DFT results

Crystal; Symmetry; System; Functional; Remark; Surface energy σ [J/m^2]
Sc4TiN4 (scandium titanium nitride); No. 87; (100) surface, 7.0 Å film; DFT (PBEsol); -; 1.97
PdAg4Zn5; P4/mmm; (101) surface, 9.1 Å film; mBEEF; doubtful: it includes the strain energy of another functional's geometry; 1.04
Pb3SnSe4; C2/m; (010) surface, 8.6 Å film; PET-MAD-S 1.6 (machine-learned potential); -; 0.25
Sc5Ir4In intermetallic; No. 123; (110) surface, 4.4 Å film; DFT (PBEsol); -; 1.61
CaLa2ZrO6; P21/c; (010) surface, 12.0 Å film; DFT (PBEsol); -; 1.01
(100) Ca2CdSbBi surface; No. 36; 9.3 Å film; PET-OMat-S (machine-learned potential); -; 0.64
(010) Al2GaP2Sb surface; No. 8; 6.0 Å film; DFT (PBEsol); -; 0.81
Rb2ZrCl2I4; C2/m; (001) surface, 6.4 Å film; r2SCAN+rVV10; -; 0.11